{"compound": "AlWO4", "space_group": "#12", "system": "Mg-on-W substitution, with 25% magnesium", "method": "r²SCAN+D3(BJ)", "remark": "doubtful", "net spin moment of the cell [μB]": 0.498, "largest spin moment on one atom [μB]": 0.087}
{"compound": "GdH2O2Cl", "space_group": "P21/m", "system": "Zr substituting for Gd, 1 in 4", "method": "DD-PBE0", "net spin moment of the cell [μB]": 22, "largest spin moment on one atom [μB]": 6.862}
{"compound": "AuOCl", "space_group": "#148", "system": "P-on-O substitution, 1 out of 12", "method": "DFT (r2SCAN)", "net spin moment of the cell [μB]": 1, "largest spin moment on one atom [μB]": 0.308}
{"compound": "artroeite (H2PbAlO2F3)", "system": "neutral F self-interstitial, 36-atom simulation cell", "method": "MS0", "net spin moment of the cell [μB]": 1, "largest spin moment on one atom [μB]": 0.319}
{"compound": "Ni3Ba2NaO6", "space_group": "#69", "system": "neutral Ba vacancy (8-fold site), 24-atom simulation cell", "method": "DFT (PBEsol)", "net spin moment of the cell [μB]": 4, "largest spin moment on one atom [μB]": 0.526}
{"compound": "PtSrO3", "space_group": "#63", "system": "neutral H interstitial defect, 30-atom simulation cell", "method": "PBEsol+D3(BJ)-ATM", "remark": "doubtful: the moment doesn't fit the electron count, so bands are partly filled on this k-mesh", "net spin moment of the cell [μB]": 0.776, "largest spin moment on one atom [μB]": 0.167}
{"compound": "wolframite-type InVO4", "space_group": "P2/c", "system": "H substituting for O (4-fold site), 1 in 32", "method": "mBEEF", "net spin moment of the cell [μB]": 0.999, "largest spin moment on one atom [μB]": 0.989}
{"compound": "double perovskite Sr2AlTaO6", "space_group": "Fm-3m", "system": "Mo substituting for Al, 1 in 4", "method": "PBEsol+SOC", "net spin moment of the cell [μB]": 2.991, "largest spin moment on one atom [μB]": 1.983, "largest orbital moment on one atom, in size [μB]": 0.062}